DFT results

According to PBEsol+U, on the structure from r2SCAN+U, of the electrons alone, at long wavelengths, 3R-cuprous ferrite has a refractive index (RI) of 3.163 and an optical anisotropy Δn of 0.133.